Calculated properties

When BaGa4Sn (space group P3m1) is calculated with rVV10 (remark: doubtful: it includes the strain energy of another functional's geometry), the mixing energy relative to BaSn5 and BaGa5 in the P6/mmm structure is 15.38 meV atom⁻¹.